Calculated properties

Compound; Case; Theory; Remark; Result
aqueous reaction Si(OH)2(NH2)(N(SiH3)2) + H3PO4 → Si(OH)2(NH2)(OP(O)(OH)2) + SiH3(NHSiH3); pure water as a continuum only, non-dissociated solutes at 1 mol/L; r²SCAN-D4/SMD//B3LYP-D4; checked against only a few measurements; ΔG_rxn at 25 °C -52.6 kJ/mol
formation of GeF2(GeH3)2 and GeH4 from HF and GeF(GeH3)3 in aqueous solution; pure water as a continuum only, non-dissociated solutes at 1 mol/L; ωB97M-V/SMD//B3LYP-D4; "checked against only a few measurements; the continuum hydrates HF too weakly"; "ΔG_rxn at 25 °C -41.6 kJ/mol; Δ_rE (electronic) -31.0 kJ/mol"
the aqueous reaction SiF3(SnH3) + H2O → SiF3(OH) + SnH4; undissociated molecules at 1 mol/L in pure water, no explicit solvent; ωB97M-V/SMD//B3LYP-D4; checked against only a few measurements; "ΔG_rxn at 25 °C -95.4 kJ/mol; Δ_rE (electronic) -77.6 kJ/mol"
formation of NH3 and HfF(OH)3 from HF and Hf(OH)3(NH2) in aqueous solution; pure water as a continuum only, non-dissociated solutes at 1 mol/L; r²SCAN-D4/SMD//B3LYP-D4; "checked against only a few measurements; the continuum hydrates HF too weakly"; ΔG_rxn at 25 °C -132.4 kJ/mol